- Np(P2S6)2 [I41/a], (110) surface, ending in S over 2 S, S, P, P and S, from the bulk band edges: DFT (r2SCAN) electron affinity 5.4 eV
- YAgW<sub>2</sub>O<sub>8</sub> (1 1 -1) [#12], terminated by a half-occupied layer of O over a half-occupied layer of O and Ag, from the bulk band edges: hybrid DFT (HSE06) electron affinity 4.1 eV
- BaY2Si2O7F2 [P-1], (001) surface, ending in Y over F, from the bulk band edges: hybrid DFT (HSE06) electron affinity 0.1 eV
- FeSnF4 [P-1], (101) surface, ending in F over Fe, from the bulk band edges: hybrid DFT (HSE06) electron affinity 2.5 eV
- NiV<sub>2</sub>Te<sub>2</sub>O<sub>10</sub> (1 0 1) [#2], terminated by O over a half-occupied layer of Te and O, from the bulk band edges: r2SCAN+U electron affinity 4.6 eV
- Er(OH)<sub>2</sub>Cl (0 0 1) [#11], terminated by Cl over H, from the bulk band edges: r2SCAN+rVV10 (remark: 4f levels left out) electron affinity 2.5 eV
- Sc<sub>2</sub>TeSe<sub>2</sub> (0 1 1) [#71], terminated by Se over Sc, from the bulk band edges: r2SCAN+rVV10 electron affinity 4.6 eV
- CuCd<sub>2</sub>GaTe<sub>4</sub> (1 1 0) [#121], terminated by CuGaTe<sub>2</sub> over Cd<sub>2</sub>Te<sub>2</sub>, from the bulk band edges: r2SCAN+rVV10 electron affinity 4.3 eV
- Pr<sub>3</sub>RuO<sub>7</sub> (1 0 0) [#38], terminated by 2 O over PrRu, from the bulk band edges: DFT (r2SCAN) (remark: 4f levels left out) electron affinity 4.2 eV
- Cd2ZnTe2Se [Cmc21], (310) surface, ending in CdTe over CdZnTeSe, from the bulk band edges: r2SCAN+rVV10 electron affinity 4.3 eV
- Ga4AsP3 [P-43m], (110) surface, ending in Ga2AsP over Ga2P2, from the bulk band edges: hybrid DFT (HSE06) electron affinity 3.7 eV
- Y<sub>2</sub>CoF<sub>8</sub> (1 1 1) [#12], terminated by 2 F over F, from the bulk band edges: r2SCAN+U electron affinity 3.1 eV
- NaCl-type baria (2 1 0), terminated by a half-occupied layer of BaO over BaO, from the bulk band edges: DFT (r2SCAN) electron affinity 0.7 eV; vs measured: BaO (Fm-3m): electron affinity 1 eV (single crystal, approximate value, optical)
- CuGaSiSe<sub>4</sub> (1 1 0) [#82], terminated by a half-occupied layer of SiSe<sub>2</sub> over CuGaSe<sub>2</sub>, from the bulk band edges: hybrid DFT (HSE06) electron affinity 3.9 eV
- As<sub>2</sub>Te<sub>3</sub>O<sub>11</sub> (0 1 0) [#2], terminated by O (out of AsTeO) over O, O, AsTe (out of AsTeO) and O, from the bulk band edges: r2SCAN+rVV10 electron affinity 3.8 eV
- AgCuIn<sub>2</sub>S<sub>4</sub> (1 0 3) [#121], terminated by a half-occupied layer of Ag over S, from the bulk band edges: hybrid DFT (HSE06) electron affinity 4.8 eV
- y-YPS (0 0 1), terminated by a half-occupied layer of Y over O and 2 O, from the bulk band edges: hybrid DFT (HSE06) electron affinity -0.3 eV
- bismuth orthotantalate (1 0 0) [#30], terminated by a half-occupied layer of Bi over O, from the bulk band edges: DFT (r2SCAN) electron affinity 1.5 eV
- Ba<sub>4</sub>Sn<sub>3</sub>O<sub>10</sub> (1 0 0) [#139], terminated by Ba<sub>4</sub>Sn<sub>3</sub>O<sub>10</sub> over Ba<sub>4</sub>Sn<sub>3</sub>O<sub>10</sub>, from the bulk band edges: hybrid DFT (HSE06) electron affinity 2.4 eV
- Ba3CaO4 [Amm2], (100) surface, ending in BaCaO2 over Ba2O2, from the bulk band edges: DFT (r2SCAN) electron affinity 0.7 eV
- ZnRhF<sub>5</sub> (1 1 -1) [#15], terminated by a half-occupied layer of Rh over F, from the bulk band edges: DFT (r2SCAN) electron affinity 5.9 eV
- tetragonal LaOCl [P4/nmm], (001) surface, ending in Cl over La, from the bulk band edges: hybrid DFT (HSE06) electron affinity 2.4 eV
- hexagonal lanthanum tribromide (10-10), terminated by Br over Br and La, from the bulk band edges: r2SCAN+rVV10 electron affinity 3.8 eV
- Ba<sub>2</sub>NiRhO<sub>6</sub> (1 1 1) [#225], terminated by a half-occupied layer of Ni over BaO<sub>3</sub>, from the bulk band edges: hybrid DFT (HSE06) electron affinity 4.2 eV